Calculations on C at the N position (CN) (site 5 of 6) in AlGaN2 (P3m1) (doped with 16.7% carbon) with PBE0 yield a calculated energy gap between occupied and unoccupied states of 0.000 eV.